Computed values

| formula | space group | system | functional | r_min(Ga–S), charge state q = 0 [Å] | off-center displacement of Ga (charge state 0) [Å] | r_min(Ga–S), charge state q = -1 [Å] | off-center displacement of Ga (charge state -1) [Å] | r_min(Ga–S), charge state q = -2 [Å] | off-center displacement of Ga (charge state -2) [Å] |
|---|---|---|---|---|---|---|---|---|---|
| molybdenite (MoS2) | P63/mmc | substitutional Ga impurity at the Mo site | DD-RSH-CAM | 2.44 | 0.04 | 2.43 | 0.04 | 2.40 | 0.04 |